HSE06 on r2SCAN geometries run on non-crystalline InGaZnO4, O atom (bonded to 2 In and 1 Zn; to 3 In and 1 Zn without the defect; 3.54 Å from the defect) at interstitial H (charge +1; as a hydroxyl; nearest metals Zn at 2.4 Å, Ga at 2.5 Å, In at 2.8 Å, In at 2.9 Å and Zn at 2.9 Å) (remark: such values missed their lab check; a learned potential made the glass; includes a lasting rearrangement of the glass) finished: quadrupole coupling C_Q of ¹⁷O = 2.19 MHz